According to PBEsol, H1 Hg2 Rh4 Zn3 (I4/mmm) has a formation energy from the elements of -0.19 eV per atom.

At the r2SCAN+rVV10 level, N3 Ta1 Ti1 (C2/m) shows a theoretical density of 7.51 g cm⁻³, an energy above the lowest-energy combination of other phases of 181 meV atom⁻¹ and an atomisation energy per atom of 6.88 eV per atom.

According to PBEsol, Ru9Al7 (Pm-3m) has a maximum local moment m_max of 0.96 μB, a magnetic polarization J of 0.00 T, an abs(P(EF)) of 0.00 % and an energy change from FM to the most stable non-FM ordering of -39 meV per magnetic atom.

According to PBEsol, B1 In1 Pd8 (P-3m1) has a net magnetization of 0.00 Bohr magnetons per atom.

According to r2SCAN, Ca1 Co2 Si2 (Pnma) has a theoretical density of 4.53 g cm⁻³, an energy above the lowest-energy combination of other phases of 238 meV atom⁻¹, an atomisation energy per atom of 4.48 eV per atom and an electronic DOS g(EF) of 0.65 per eV per atom.

At the r2SCAN level, Co2 Mo1 Zn1 (Fm-3m) shows a net magnetization of 0.51 Bohr magnetons per atom.

At the r2SCAN+rVV10 level, RbY2AsTe2 (P63/mmc) shows a net magnetization of 0.00 Bohr magnetons per atom.

According to r2SCAN, Ag32 Au1 F39 Li8 (P4) has a calculated band gap Eg of 0.58 eV.

At the r2SCAN, averaged at 300 K, over all directions level, calcium metasilicate perovskite (I4/mcm) shows a mean hole effective mass mh* of 1.34 m₀.

At the HSE06 level, Ba3 Ge1 Te1 (Pnma) shows a calculated band gap Eg of 0.00 eV.

According to r2SCAN+rVV10, Mg2SeS (P-6m2) has a bulk elastic modulus of 74 GPa.

At the r2SCAN level, Na1 O4 Sc1 Sn1 (Pmc2₁) shows a shear modulus of 72 GPa and an elastic modulus (E) of 182 GPa.

According to r2SCAN, Ni1 Ru1 W2 (Cmcm) has a volume of 13.9 Å³ per atom.

At the r2SCAN level, B3 Os2 Ru1 Zr3 (Pmma) shows a volume of 13.3 Å³ per atom.

According to r2SCAN+U, a (11-2)-oriented surface of Cu6 Gd1 La17 O36 (C2/m) has a surface energy per unit area of 1.06 J/m2.

At the r2SCAN level, Ni9Al6Si10 (R3m) shows a volume of 13.1 Å³ per atom.